Task: estimate the DFT-r2SCAN result for Ag2GeHgSe2Te2 (P1, No. 1) (P1 ordering, 50% unlike pairs).
Answer: computed energy gap 0.00 eV

Q: What does MS1 give for CdMg3O7Zn3 (R3m, No. 160) (remark: doubtful: it includes the strain energy of another functional's geometry)?
A: The enthalpy of formation is -1.91 eV/atom.

Task: estimate the DFT-PBEsol result for Al2CoIn (Cmcm, No. 63).
Answer: lowest zone-center optical phonon frequency (negative if imaginary) 88.47 1/cm

Task: estimate the optB88-vdW result for Se6VW2 (Cm, No. 8).
Answer: DOS within ~0.2 eV of EF 0.450 states/eV per atom

Task: estimate the PET-OMAD-S (machine-learned potential) result for Al3As2Ga3Sb4 (P3m1, No. 156).
Answer: enthalpy of formation -0.15 eV/atom

Task: estimate the DFT-PBEsol result for Hf5Pt4Au (P4/mmm).
Answer: enthalpy of formation -0.85 eV/atom

Q: What does SOGGA give for KNaRbSb (P63mc, No. 186)?
A: The enthalpy of formation is -0.37 eV/atom.

Q: What does DFT-r2SCAN give for ordered K0.5Na0.5AlGe (P4mm, No. 99) (at 8 gigapascals) (remark: without LO-TO splitting)?
A: The ω_max(Γ) is 376 1/cm.